Computed values

Calculations on a surface Zr atom (bonded to 6 O, and to Cl of the adsorbate; 1.6 Å below the adsorbate-free surface's top heavy atom) beside the adsorbed product of the step O-H* + O-HfCl3* → (O)2HfCl2* + HCl (earlier: HfCl4 binds at O-H and loses Cl as HCl) on surface-hydroxylated m-ZrO2(-111) (4.5 OH_br/nm²) (areal coverage of 0.75 per square nanometer) with HSE06 ΔSCF on r2SCAN+rVV10 geometries (remark: its lab check passed, but had no case like this; its calibration, in a metal, may not carry over; the product may have lower forms; less sure for a transition metal in a compound) yield a Zr 3d5/2 binding energy (referenced to the vacuum level of the adsorbate-free surface, calibrated to one measured line) of 185.83 eV.